Computed values

[HSE06] CaAgCuSi2 (I-4m2), at a pressure of 4.5 GPa (remark: without LO-TO splitting): ω_max(Γ) = 475 cm⁻¹
[PBEsol] SrCa3Ge4 (Cm), -2% uniaxial deformation along [100] (remark: without LO-TO splitting): ω_max(Γ) = 216 cm⁻¹